Within DFT-r2SCAN, near-interface C_O with added H in a-SiO₂/a-InGaZnO₄ (model 2) (1.7 Å from interface 1 on the amorphous SiO₂ side) (remark: one site in one model; not checked against measurements) is found to have a H binding energy at fixed charge state q = +1 (free-atom reference, positive = bound) of 4.03 eV, a H binding energy at fixed charge state q = 0 (free-atom reference, positive = bound) of 4.61 eV, an E_bind of H (isolated-atom reference, positive = stable against loss of the atom), EF at mid-gap of amorphous InGaZnO₄ of 3.85 eV and an energy required to remove the H atom to a free atom, with the Fermi level at the CBM of amorphous InGaZnO₄ of 4.03 eV.